La2H5 (R-3m) by r2SCAN+rVV10 => current spin polarisation (positive for majority spin) 0.0 %, rms electron velocity at the Fermi level 4.28 10⁵ m/s, minimum directional plasma frequency 1.26 eV, ρλ product 48.7 10⁻¹⁶ Ω m², ρλ along the best axis 37.0 10⁻¹⁶ Ω m², ρ_0λ along the worst transport axis 131.2 10⁻¹⁶ Ω m²
cubic Ca₃Ga₄Ir₄ (I4̄3m) by r²SCAN => total magnetic moment per atom 0.0 μ_B/atom
monoclinic Ca₂Nb₂O₇ by evGW0 => calculated electronic band gap 5.4 eV; vs expt.: Ca2Nb2O7 (phase not stated): band gap = 4.3 eV (powder)
tetragonal GeSbTh (P4/nmm) by r²SCAN => mass per unit volume 8.64 g/cm^3, energy above the convex hull of competing phases 167 meV/atom, cohesive energy (E_coh) 4.77 eV/atom, N(E_F) 0.51 per eV per atom
PbS (P63/mmc) by HSE06 => total magnetic moment per atom 0.0 μ_B/atom
rhombohedral CClLa₂ (R3̄m) by PBEsol with the coupling to phonons => Sommerfeld coefficient 5.23 mJ/(mol K²)
ScWO4 (Cmmm) by r2SCAN+U => atomic volume 12 A^3/atom
trigonal B₄P₃TiV₄ (P3m1) by r²SCAN => ρ_ph(300 K) along the best-conducting direction (r2SCAN) 19.21 uOhm cm
orthorhombic Se₂SnTe₅Y₂ (Cmcm) by r2SCAN+rVV10, from the optical spectrum => Drude plasma frequency 5.83 eV
hexagonal InPt₂Sb (P6̄m2) by PBEsol => intrinsic (phonon-limited) resistivity along the easy transport direction at 300 K 7.75 uOhm cm, electrical resistivity anisotropy ratio (max/min) 3.08, ρ_ph(77 K) from Ziman's resistivity formula 2.07 uOhm cm, temperature coefficient of resistivity (TCR) due to electron-phonon scattering at 300 K 0.345 % per K, Drude transport lifetime τ_tr at T = 300 K 11.5 fs, ħω_p (PBEsol) 6.52 eV
Sn2(BO3)I (P321) by HSE06 => calculated electronic band gap 2.9 eV
orthorhombic Cs₂Mo₂O₇ (Cmce) by r²SCAN => total magnetic moment per atom 0.0 μ_B/atom
orthorhombic GeSe (Pnma) by r2SCAN+D4, averaged at 300 K => direction-averaged hole mass 0.87 mₑ
Ge2O3 (R-3) by r2SCAN+rVV10 => mass per unit volume 4.86 g/cm^3, energy above the convex hull of competing phases 105 meV/atom, cohesive energy (E_coh) 4.94 eV/atom
tetragonal Ge₈Rh₃Ru₃ (I4̄) by r²SCAN => formation energy per atom -0.4 eV/atom
orthorhombic AsKO₂ (Pbcm) by r2SCAN+rVV10 => total magnetic moment per atom 0.0 μ_B/atom
cubic perovskite F₃PbRb (Pm3̄m) by HSE06 => calculated minimum direct band gap 3.87 eV
Ba3Ta2S8 (P2/m) by r2SCAN+rVV10 => mass per unit volume 5.25 g/cm^3, energy above the convex hull of competing phases -31 meV/atom, cohesive energy (E_coh) 5.52 eV/atom
cubic Ba₂HoO₆Sb (Fm3̄m) by r²SCAN => mass per unit volume 7.34 g/cm^3, energy above the convex hull of competing phases -115 meV/atom
cubic LaO₆Ra₂Sb (Fm3̄m) by r²SCAN => bulk elastic modulus 128 GPa
tetragonal InNi₂SbZr₂ (P4̄m2) by r2SCAN+rVV10 => m_h* along the heaviest direction 0.33 mₑ, valence-band DOS effective mass 0.23 mₑ, separation ΔE between the top valence band and the next lower band at the hole band edge 1.00 eV, minimum splitting between the top two valence bands near the VBM 0.90 eV, electron–hole directional contrast 15.7, mean effective mass m* of the heavier charge carrier 0.80 mₑ
monoclinic AlO₈TlV₂ (C2/m) by r²SCAN => total magnetic moment per atom 0.0 μ_B/atom
trigonal AlYZn (P3̄m1) by r²SCAN => mass per unit volume 4.83 g/cm^3, cohesive energy (E_coh) 3.55 eV/atom, N(E_F) 0.411 per eV per atom
chalcopyrite ZnGeP2 (I-42d) by r2SCAN with independent particles and r2SCAN's gap => independent-particle electronic dielectric constant 10.82, spread in the absorption edge across light polarizations 0.07 eV; vs expt.: electronic permittivity = 10.07 (chalcopyrite)
cryolite-type F₆LuNa₃ by r²SCAN => ion-clamped dielectric constant 1.95, frequency of the softest optical mode at the Brillouin-zone center -47 cm-1, highest Γ-point phonon frequency including LO–TO splitting 495 cm-1
monoclinic CaGeTe₂ (Pm) by r2SCAN's bands fitted to HSE06's (with spin-orbit coupling) => band gap E_g used in the calculation (HSE06 including spin–orbit interaction, overlap counted as negative) 1.12 eV
rhombohedral Bi₂I₂Mg (R3̄m), temperature: 300, bands: hse06, doping: 19 by Boltzmann transport at a constant relaxation time (r2SCAN's bands fitted to HSE06's, with spin-orbit coupling) => n-type Seebeck coefficient S (10¹⁹ cm⁻³, 300 K, CRTA) -176 uV/K, electron inertial (conductivity) effective mass at 300 K for n = 10¹⁹ cm⁻³ 0.18 mₑ, n-type complexity factor N_v*K* at 300 K and n = 10¹⁹ cm⁻³ 2.9, n-type PF_max (300 K, τ = 10 fs) 32.3 μW/(cm K²), peak thermoelectric power factor (PF) for electrons along the most favorable axis at 300 K with a constant relaxation time of 10 fs 41.9 μW/(cm K²), peak σS² along the most favorable axis relative to σS² along the least favorable axis at equal n-type doping (300 K) 3.3
trigonal PdSSe (P3̄m1) by r2SCAN+rVV10 => atomic volume 19 A^3/atom
ErCd2Ga2 (I4/mmm) by r²SCAN => mass per unit volume 8.54 g/cm^3, energy above the convex hull of competing phases 75 meV/atom, N(E_F) 0.21 per eV per atom
trigonal BeF₅RbSr (P3m1) by r²SCAN => hydrostatic charge constant (d_h) 3.3 pC/N, minimum principal piezoelectric strain coefficient for a field along the polar axis 1.1 pC/N, highest piezoelectric charge constant in shear 13.5 pC/N, maximum thickness-shear electromechanical coupling coefficient k² 2.6 %
wurtzite CuI (P6₃mc) by r2SCAN+rVV10 => mass per unit volume 5.91 g/cm^3, energy above the convex hull of competing phases 28 meV/atom, cohesive energy (E_coh) 2.96 eV/atom; vs expt.: CuI (F-43m): cohesive energy = 2.65 eV per atom; CuI (marshite, F-43m): density = 5.6 g/cm³ (given as specific gravity)
trigonal K₂Pb₆Sc (P3̄m1) by r²SCAN => calculated electronic band gap 0.0 eV